Simulation summary

reaction TiBr4* + H* → TiBr3* + HBr* on Al-terminated γ-TiAl(110) precovered with 8.8 H per nm², supercell area of 1.37 nm² / rev-vdW-DF2 (remark: this method missed its lab check on clean surfaces' barriers; the layer rearranges into a higher form than its reference, and a lower one may exist; the path's real top is probably higher; only an estimate, as no saddle converged) / transition-state energy relative to the separately adsorbed reactants: 2.56 eV
reaction Ru(CH2CHCH2)2(cod)* + O* → Ru(CH2CHCH2)(CH2CCH2)(cod)* + OH* on Ru(0001) precovered with 7.5 O per nm², 1.59 nm² cell, cod: 1,5-cyclooctadiene / RPBE//rev-vdW-DF2 / transition-state energy relative to the separately adsorbed reactants: 1.65 eV
the reaction NH* + O* → OH* + N* on Ir(100) / RPBE//rev-vdW-DF2 / transition-state energy relative to the separately adsorbed reactants: 0.43 eV
reaction SiCH3* + H* → CH4* + Si* on Mo/Si-terminated tetragonal MoSi2(110) / optB88-vdW//rev-vdW-DF2 (remark: the same calculation in rev-vdW-DF2 missed its lab check) / transition-state energy relative to the separately adsorbed reactants: 2.30 eV
surface reaction NH₃* + F* → NH₂* + HF* on the Al-terminated NiAl(100) surface / RPBE//rev-vdW-DF2 (remark: a lower minimum lies just before the saddle; a reactant or product has no intact minimum) / transition-state energy relative to the separately adsorbed reactants: 1.81 eV
reaction Ti(N(CH3)2)2Cl2* + H* → Ti(N(CH3)2)Cl2* + HN(CH3)2* on Si-terminated C49-TiSi2(021) (axes a < c < b) / optB88-vdW//rev-vdW-DF2 (remark: the same calculation in rev-vdW-DF2 missed its lab check) / transition-state energy relative to the separately adsorbed reactants: 1.81 eV
reaction Ru(CH₃)Cl(CO)₃* + H* → RuCl(CO)₃* + CH₄* on the Al/Ru-terminated RuAl(110) surface / optB88-vdW//rev-vdW-DF2 (remark: the same calculation in rev-vdW-DF2 missed its lab check; a much lower path may exist) / transition-state energy relative to the separately adsorbed reactants: 1.70 eV
reaction Rh(EtCp)(chd)* + O* → Rh(chd)* + cyclo[C(CH2CH3)CH(O)CHCHCH]* on Rh(100), chd: 1,3-cyclohexadiene / r2SCAN+rVV10//rev-vdW-DF2 (remark: the same calculation in rev-vdW-DF2 missed its lab check; the path may rise further; only an estimate, as no saddle converged) / transition-state energy relative to the separately adsorbed reactants: 0.59 eV